Computed values

Compound  Space group  Method  Remark  ω<sub>max</sub>(Γ) [1/cm]
hexagonal MoReSi  P-62m, No. 189  PBEsol  without LO-TO splitting  399